Within rev-vdW-DF2, free-standing monolayer GaSe (remark: such values missed their lab check) is found to have an E$_{VBM}$ vs. vacuum of -6.02 eV.
free-standing monolayer SnO was studied in r2SCAN+rVV10 (remark: such values missed their lab check), where its E$_{VBM}$ vs. vacuum equals -5.85 eV.
bare Si0.5Ge0.5(100), with buckled dimers (p(2×2)) was studied in r2SCAN+rVV10 (remark: one random arrangement of the alloy; a thin slab's edges, which may be those of its other face), where its E$_{VBM}$ − E$_{vac}$ equals -5.27 eV and its E$_{C}$ relative to E$_{vac}$ equals -4.82 eV.
Within HSE06//r2SCAN+rVV10, amorphous Al2O3 with 7.2 F per nm² (remark: one small patch, and a learned potential made the glass; the surface is metastable, as it has a lower form; a thin slab's edges, which may be those of its other face) is found to have an E$_{VBM}$ − E$_{vac}$ of -9.28 eV and an E$_{C}$ relative to E$_{vac}$ of -3.71 eV.
Within HSE06//r2SCAN+rVV10, fluorinated bixbyite In2O3(111), with 10.1 F per nm² (remark: one of several forms of this termination; this level lies at the slab's back; a thin slab's edges, which may be those of its other face) is found to have an E$_{VBM}$ − E$_{vac}$ of -8.43 eV.
Within HSE06//r2SCAN+rVV10, 4H-SiC(0001), with one OH on each top Si atom (remark: an idealized termination; a thin slab's edges, which may be those of its other face) is found to have an E$_{VBM}$ − E$_{vac}$ of -6.28 eV and an E$_{C}$ relative to E$_{vac}$ of -2.91 eV.
Within HSE06//r2SCAN+rVV10, AlN(10-10), with one OH on each top Al and one H on each top N (remark: the surface is metastable, as it has a lower form; a thin slab's edges, which may be those of its other face) is found to have an E$_{VBM}$ − E$_{vac}$ of -7.52 eV and an E$_{C}$ relative to E$_{vac}$ of -1.66 eV.
amorphous HfO2 with 6.7 F per nm² was studied in r2SCAN+rVV10 (remark: one small patch, and a learned potential made the glass; the surface is metastable, as it has a lower form; a thin slab's edges, which may be those of its other face), where its E$_{VBM}$ − E$_{vac}$ equals -7.08 eV and its E$_{C}$ relative to E$_{vac}$ equals -2.74 eV.
Within r2SCAN+rVV10, Si(111), with one CH3 on each top Si atom (remark: a thin slab's edges, which may be those of its other face) is found to have an E$_{VBM}$ − E$_{vac}$ of -3.96 eV and an E$_{C}$ relative to E$_{vac}$ of -2.73 eV.
Within HSE06+D3(BJ)//r2SCAN+rVV10, monolayer 1T-SnS2 (remark: a thin slab's edges, which may be those of its other face) is found to have a valence band maximum relative to the vacuum level of -7.41 eV and a conduction band minimum relative to the vacuum level of -4.94 eV.
α-cristobalite SiO2(101) with 4.9 F per nm² was studied in HSE06//r2SCAN+rVV10 (remark: a thin slab's edges, which may be those of its other face), where its E$_{VBM}$ − E$_{vac}$ equals -10.29 eV and its E$_{C}$ relative to E$_{vac}$ equals -2.06 eV.
diamond(100)-(2×1), with one H on each dimer atom was studied in HSE06//r2SCAN+rVV10 (remark: a thin slab's edges, which may be those of its other face), where its E$_{VBM}$ − E$_{vac}$ equals -4.87 eV.
free-standing monolayer 2H-MoS2 was studied in rev-vdW-DF2 (remark: such values missed their lab check), where its E$_{VBM}$ vs. vacuum equals -6.16 eV.
bare InP(110) was studied in r2SCAN+rVV10 (remark: a thin slab's edges, which may be those of its other face), where its valence band maximum relative to the vacuum level equals -5.41 eV and its conduction band minimum relative to the vacuum level equals -4.07 eV.
Within HSE06//r2SCAN+rVV10, bare tetragonal SrTiO3(001), SrO-ended (remark: the real surface's reconstruction is left out; a thin slab's edges, which may be those of its other face) is found to have an E$_{VBM}$ − E$_{vac}$ of -4.76 eV and an E$_{C}$ relative to E$_{vac}$ of -1.23 eV.
Within hybrid DFT (HSE06), free-standing monolayer 2H-WS2 (remark: such values missed their lab check) is found to have an E$_{VBM}$ vs. vacuum of -6.11 eV.